Task: estimate the SevenNet-l3i5 (machine-learned potential) result for the (100) orthorhombic Sr$_{2}$CdAs$_{2}$ surface (space group Cmc2$_{1}$) (thickness t = 6.6 Å).
Answer: surface energy 0.7 J/m²